Crystal & Space group & Case & Method & Remark & Result \\
\hline
molybdenum & Im$\bar{3}$m & ordered alloy with Rh substituting for 1 of 16 Mo atoms, neutral Mo15Rh cell of symmetry Pm-3m, in tension along [100], other stresses relaxed & r²SCAN & not checked against measurements; earlier instabilities weren't tested & tensile σ$_{ideal}$ (first true-stress peak) 25.0 GPa; engineering strain at the peak of the tensile stress–strain curve 12.5 %; Δσ$_{ideal}$/σ$_{ideal}$(pure host) -20.7 % \\
a perfect crystal of hcp Ru & - & pulled normal to (20-21) at 0 K with the lateral lattice held and no shear, in its smallest cell, which allows no slip & r²SCAN & not checked against measurements & ideal strength in tension, taken as the highest normal stress 49.3 GPa \\
zinc(II) oxide & P6$_3$mc & wurtzite structure, under a constant hydrostatic tension of 2 GPa, in tension along [2-1-10], other stresses relaxed, stress and strain counted from the hydrostatic state & r²SCAN & not checked against measurements & tensile σ$_{ideal}$ (first true-stress peak) 17.3 GPa; engineering strain at the peak of the tensile stress–strain curve 18.2 % \\
tungsten disulphide & P6$_3$/mmc & 2H polytype, in tension along [0001], other stresses relaxed & optB88-vdW & the same calculation in r2SCAN+rVV10 missed its lab check & tensile σ$_{ideal}$ (first true-stress peak) 1.87 GPa \\
beryllium telluride & F$\bar{4}$3m & in tension along [110], other stresses relaxed & PBEsol & the same calculation in r2SCAN missed its lab check & tensile σ$_{ideal}$ (first true-stress peak) 12.1 GPa \\
indium(III) phosphide & F$\bar{4}$3m & ordered alloy with Te substituting for 1 of 8 P atoms, neutral In8P7Te cell of symmetry F-43m, in tension along [111], other stresses relaxed & PBEsol & not checked against measurements; earlier instabilities weren't tested & tensile σ$_{ideal}$ (first true-stress peak) 9.89 GPa; engineering strain at the peak of the tensile stress–strain curve 17.5 %; Δσ$_{ideal}$/σ$_{ideal}$(pure host) -21.0 % \\
aluminium antimonide & F$\bar{4}$3m & in tension along [110], other stresses relaxed & PBEsol & the same calculation in r2SCAN missed its lab check & tensile σ$_{ideal}$ (first true-stress peak) 8.47 GPa \\
interstitial C at the Σ5 (310)[001] symmetric tilt grain boundary in fcc Cu & - & one C atom per 0.20 nm² of boundary, pulled along its normal at 0 K with the lateral lattice held, 40-site bicrystal 3.6 Å across at its narrowest with boundaries 12 Å apart & PBEsol & not checked against measurements; usually a few % past an instability & ideal strength in tension, taken as the highest normal stress 17.2 GPa \\
NbAl3 & I4/mmm & D022 structure, under a constant hydrostatic pressure of 8 GPa, in tension along [001], other stresses relaxed, stress and strain counted from the hydrostatic state & RPBE & not checked against measurements; in r2SCAN an instability sets in before the peak & tensile σ$_{ideal}$ (first true-stress peak) 36.9 GPa; engineering strain at the peak of the tensile stress–strain curve 27.5 % \\
ZnTe & F-43m & in tension along [110], other stresses relaxed & PBEsol & the same calculation in r2SCAN missed its lab check & tensile σ$_{ideal}$ (first true-stress peak) 7.61 GPa \\
cadmium(II) selenide & F$\bar{4}$3m & in tension along [111], other stresses relaxed & PBEsol & the same calculation in r2SCAN missed its lab check & tensile σ$_{ideal}$ (first true-stress peak) 8.96 GPa \\
calcia & Fm$\bar{3}$m & in tension along [110], other stresses relaxed & RPBE & the same calculation in r2SCAN missed its lab check; in r2SCAN an instability sets in before the peak & tensile σ$_{ideal}$ (first true-stress peak) 18.8 GPa \\
Al3Sc & Pm-3m & L12 structure, under a constant hydrostatic pressure of 8 GPa, in tension along [111], other stresses relaxed, stress and strain counted from the hydrostatic state & PBEsol & not checked against measurements & tensile σ$_{ideal}$ (first true-stress peak) 25.1 GPa; engineering strain at the peak of the tensile stress–strain curve 32.5 % \\